crystal, space group, experiment, theory, result
wurtzite HgS, P63mc, "HgS (cinnabar, P3121): bulk modulus 19.4 GPa (diamond-anvil powder XRD)", r2SCAN+rVV10, bulk modulus K 62 GPa
NaMgRhF6, P-31c, -, r²SCAN, average electron effective mass 26.00 m0
ZrSnGe, Cmcm, -, r²SCAN, ΔHf -0.5 eV atom⁻¹
Ca(BH4)2, P42/m, -, r²SCAN, Pugh ratio (K/G) 1.76; longitudinal wave speed cL 5.45 km/s; transverse elastic wave velocity vt 3.10 km/s; vm 3.44 km/s; characteristic Debye temperature Θ 495 K; lower limit of lattice thermal conductivity 1.5 W/m-K
Zr3Co2, Immm, -, r²SCAN, calculated electronic band gap 0.0 eV
Ba3CrSn2O9, C2/m, -, r2SCAN+U, average spin moment ms per Cr site including the moments it induces 2 μB
C6H17BClN, P21, -, r2SCAN+rVV10, C 2p orbital occupancy per atom 3.1; band center ε_2p − E_VBM of occupied C states -4.06 eV; H 1s orbital occupancy per atom 0.7; band center ε_1s − E_VBM of occupied H states -4.11 eV; B 2p orbital occupancy per atom 2.1; band center ε_2p − E_VBM of occupied B states -2.27 eV
KPu(SO4)2, P-1, -, r2SCAN shifted to the HSE06 gap, long-wavelength refractive index 1.66; high-frequency dielectric constant 2.75; refractive index at a wavelength of 589 nm 1.67; long-wavelength birefringence 0.037; birefringence (λ = 589 nm) 0.041; Abbe coefficient 70